Calculated properties

When As substituting for Ge (AsGe) in Ge1 Ir2 Mg4 Si1 (P$\bar{6}$m2) (1 in 4) is calculated with optPBE-vdW, the substitution energy E$_{sub}$ is 0.09 eV. When a neutral vacant Al site (VAl) (14-fold site) in Al8 Fe4 Sc1 (I4/mmm) (26-atom cell, from the pure elements) is calculated with r2SCAN+rVV10 (remark: doubtful: it includes the strain energy of another functional's geometry), the ΔE$_{f}$ is 2.49 eV. We ran mBEEF on Ag4 Pd1 Sn1 (C2/m) (remark: doubtful: it includes the strain energy of another functional's geometry) and found that its heat of formation is -0.11 eV/atom. We ran r2SCAN on N1 Sc2 Sn1 (R$\bar{3}$m) and found that its heat of formation is -1.41 eV/atom. When As substituting for Ge (4-fold site) in Ti4Pt3NiGe4 (P-4m2) (1 in 16) is calculated with HSE06 (remark: doubtful: it includes the strain energy of another functional's geometry), the substitution energy E$_{sub}$ is 0.45 eV. We ran MACE-MPA-0 (machine-learned potential) on C$_{8}$N$_{4}$H$_{24}$BrCl (P2$_{1}$) and found that its heat of formation is -0.41 eV/atom. We ran HSE06 on a neutral vacant Zn site (VZn) (site 2 of 3) in Cu4 Mg1 Zn3 (P4/mmm) (32-atom cell, from the pure elements) (remark: doubtful: it includes the strain energy of another functional's geometry) and found that its ΔE$_{f}$ is 1.58 eV. When a neutral Ag-on-Pt antisite (site 4 of 4) in Y2Pt9Ag (P4/mmm) (24-atom cell) is calculated with MS-B86bl, the DOS within ~0.4 eV of E$_{F}$ is 0.708 states/eV per atom. When neutral antisite As on the Mn sublattice (AsMn) (site 1 of 2) in As1 Li1 Mn1 O5 (P$\bar{1}$) (32-atom cell) is calculated with PBEsol, the total spin moment m$_{s}$ of the cell is 4 μ_B and the highest spin moment of any atom is 2.943 μ_B. When a two-dimensional (2D) nanosheet of Bi2 S3 Sb2 Te3 (Pm) (2 layers) is calculated with HSE06+D3(BJ), the conduction-band effective mass is 0.14 m_e. We ran r2SCAN+rVV10 on Co5 Ru1 Ta2 (Cmmm) and found that its DOS within ~0.4 eV of E$_{F}$ is 0.902 states/eV per atom. We ran BEEF-vdW on Y3AuZn2Al3 (P-62m) and found that its DOS within ~0.4 eV of E$_{F}$ is 0.524 states/eV per atom. We ran MS-B86bl on neutral antisite B on the Pt sublattice (BPt) (6-fold site) in B2 Ba1 La1 Pt8 (P6/mmm) (36-atom cell, from the pure elements) (remark: doubtful: it includes the strain energy of another functional's geometry) and found that its ΔE$_{f}$ is 1.66 eV. When vanadium substituting for Pt in Cu3Au-type PtCu$_{3}$ (1 in 8) is calculated with LDA, the DOS within ~0.4 eV of E$_{F}$ is 0.494 states/eV per atom, the near-E$_{F}$ spin polarization is 14.06 % and the highest spin moment of any atom is 1.861 μ_B. When Co substituting for Fe in cubic BaFeO3 (Pm-3m) (1 in 7) is calculated with HSE06 (remark: doubtful: it includes the strain energy of another functional's geometry), the substitution energy E$_{sub}$ is 1.49 eV. We ran LDA on Pd substituting for Au (PdAu) in Au1 Ba1 Sn3 (I4mm) (1 in 5) and found that its DOS within ~0.4 eV of E$_{F}$ is 0.323 states/eV per atom.